First-principles data

## monoclinic CsAuSiS3 (space group C2/m, No. 12)
r2SCAN+rVV10 shifted to the HSE06 gap results
refractive index for 589 nm light polarised parallel to the a-axis: 2.07
refractive index for 589 nm light polarised parallel to the b-axis: 2.21
n(589 nm, E ⊥ ab): 2.35